Calculated properties

DFT-PBEsol gives VTiHf4 in Amm2 an energy of formation of 0.14 eV per atom.
MACE-MPA-0 (machine-learned potential) gives rhombohedral lanthanum aluminate in R-3c an energy of formation of -3.47 eV per atom. Experiment gives it a formation enthalpy of -1801.6 kJ/mol (perovskite, 298 K).